DFT results

Al2PAs (P-6m2), (11-20) surface, 10.9 Å film
functional: MVS
calculated band gap: 0.0 eV

monoclinic Nb4Mo8IrRh3 (Cm, #8)
functional: HSE06
calculated band gap: 0.0 eV